ZrCl4 adsorbed on InP(100)-(2×2), ending in P dimers with one H each, coverage 0.72 per nm², intact by r2SCAN+rVV10 -> closest bonding distance of adsorbate Zr to surface P 2.68 Å, largest change in Zr-Cl bond length on adsorption 0.149 Å